DFT results

| Compound | Case | Functional | Remark | Largest oxygen shift from the ideal position [Å] |
|---|---|---|---|---|
| layered perovskite Sr4Ti3O10 (Ruddlesden-Popper type) with Ca occupying 1 of the Sr sites in every 2 formula units | P1 crystal, free of mechanical stress | r²SCAN+rVV10 | not checked against measurements | 0.26 |